Calculated properties

Within RPBE//rev-vdW-DF2, c-[C(C(CH2)2)CHCHC(CH3)CHCH]* + O* → c-[C(C(CH2)2)CCHC(CH3)CHCH]* + OH* on Ru(10-15) is found to have an E_act vs. separately adsorbed reactants of 1.82 eV. N2H4* + O* → NH2NH* + OH* on Mo(110) predosed to 6.2 O per nm² (simulation cell of 1.12 nm² in the surface plane) was studied in r²SCAN+rVV10//rev-vdW-DF2 (remark: the same calculation in rev-vdW-DF2 missed its lab check on clean surfaces' barriers), where its E_act vs. separately adsorbed reactants equals 0.84 eV, its reverse activation barrier from the separately adsorbed products equals 1.43 eV and its ΔETS relative to the clean surface (gas-phase reference for both) equals 0.48 eV.